Simulation summary

HSEsol run on monoclinic Ge2SbTe4(110) slab (No. 12), 3.9 Å thick film finished: calculated band gap = 0.00 eV
BEEF-vdW run on rhombohedral Ca-La-Ir compound CaLa2Ir(11-20) slab (No. 166), 4.1 Å thick film (remark: doubtful: it includes the strain energy of another functional's geometry) finished: surface energy σ = 0.79 J/m2
PET-OMat-S (machine-learned potential) run on Y4InSe3 (I4/mmm) finished: elastic stiffness constant C44 = 20.63 GPa, Voigt-Reuss-Hill Poisson ratio ν_VRH = 0.276, vL (polycrystal) = 4.390 km/s, isotropic aggregate VS = 2.442 km/s, ΘD (elastic) = 274.3 K
HSE12s run on tetragonal Mg2NF(001) slab (No. 141), 5.0 Å thick film finished: calculated smallest direct gap = 2.885 eV
rev-vdW-DF2 run on 2H-tungsten telluride, bismuth substituting for tellurium (Bi_Te), site fraction 1/16 finished: calculated largest gap near EF = 0.609 eV, calculated energy gap between occupied and unoccupied states = 0.000 eV; vs measured: WTe2 (1T', 6-layer polytype): band gap 0.06 eV (quantum spin Hall monolayer on bilayer graphene/6H-SiC, scanning tunneling spectroscopy)
r2SCAN+D3(BJ) run on In3GaSe3S (Pm), sheet, 1 layer finished: heat of formation = -0.63 eV atom⁻¹
PBEsol run on WPt4 (C2/m), Ni substituting for Pt, 1 in 24 finished: average DOS within approximately ±0.4 eV of the Fermi level = 0.846 states/eV per atom
r²SCAN run on Sc2AgGa (P4/mmm), (110) surface, 9.3 Å film finished: average DOS within approximately ±0.2 eV of the Fermi level = 0.807 states/eV per atom
HSE06 run on tetragonal Sr-Nb-Ir compound SrNbIr (No. 129), zirconium substituting for niobium (Zr_Nb), site fraction 1/8 finished: average DOS within approximately ±0.4 eV of the Fermi level = 0.629 states/eV per atom
LDA run on tetragonal Pd-Cu-Ga compound Pd3CuGa2(110) slab (No. 123), 6.6 Å thick film (remark: doubtful: it includes the strain energy of another functional's geometry) finished: surface energy σ = 1.38 J/m2
r2SCAN+SOC run on orthorhombic Au-Cu-Al compound AuCuAl (No. 40), indium substituting for gold (In_Au), site fraction 1/12 finished: average DOS within approximately ±0.4 eV of the Fermi level = 0.226 states/eV per atom
MACE-MPA-0 (machine-learned potential) run on Sc5SbBi4 (Immm), neutral Bi interstitial, 30-atom cell, from the pure elements finished: E_f = 3.18 eV
PBEsol run on monoclinic Mg2CdTe3 (magnesium cadmium telluride) (No. 9) finished: heat of formation = -0.68 eV atom⁻¹
MACE-MPA-0 (machine-learned potential) run on trigonal Ba-Sr-Au compound Ba5Sr2Au2 (No. 164) (remark: without LO-TO splitting) finished: highest phonon wavenumber at q = 0 (without LO–TO splitting) = 81 cm⁻¹
r²SCAN run on Nb2WVS8 (Pmm2) (remark: doubtful: a missing or small moment may come from starting with too little spin, or none) finished: average DOS within approximately ±0.4 eV of the Fermi level = 0.560 states/eV per atom
MACE-MPA-0 (machine-learned potential) run on tetragonal NiCo2Te4 (nickel cobalt telluride) (No. 141), neutral nickel self-interstitial (Ni_i), 28 atoms per supercell, pure elements as reference finished: E_f = 0.49 eV
rev-vdW-DF2 run on Rb2SrSnTe4 (I-42m), (001) surface, 11.9 Å film finished: VBM depth below vacuum = 5.02 eV
HISS run on trigonal PdCo2NiGe2 (palladium cobalt nickel germanide) (No. 156), (11-20) face, 6.0 Å thick film finished: average DOS within approximately ±0.2 eV of the Fermi level = 0.257 states/eV per atom, spin polarisation of the electronic states near the Fermi level = -2.93 %, largest atomic spin magnetic moment = 1.931 μB
r²SCAN run on monoclinic BeTlBr3 (beryllium thallium bromide) (No. 12), (001) face, 21.7 Å thick film finished: VBM depth below vacuum = 6.88 eV
PET-OMat-S+D3(BJ) (machine-learned potential) run on Mg2CdZn3S6 (Cm), neutral S vacancy (next to 4 Zn), 24-atom cell, from the pure elements finished: E_f = 4.04 eV
LDA run on monoclinic Si4CSnGe2 (No. 8) (remark: doubtful: it includes the strain energy of another functional's geometry) finished: heat of formation = 0.34 eV atom⁻¹
PBEsol run on orthorhombic Mg-Y-Co compound Mg3Y2Co2 (No. 65) (remark: without LO-TO splitting) finished: highest phonon wavenumber at q = 0 (without LO–TO splitting) = 250 cm⁻¹
PBEsol+DMFT run on cubic Ru-Pd-Ga compound RuPdGa2 (No. 225), cobalt substituting for ruthenium (Co_Ru), site fraction 1/8 finished: maximum PM-phase persistent d-shell moment = 0.418 μB, max. instantaneous d moment = 1.446 μB
r²SCAN run on tetragonal GaAl2BN4 (No. 82), tin substituting for gallium (Sn_Ga), site fraction 1/5 (remark: doubtful: the moment doesn't fit the electron count, so bands are partly filled on this k-mesh) finished: net spin magnetization integrated over the cell = 0.556 μB, largest atomic spin magnetic moment = 0.050 μB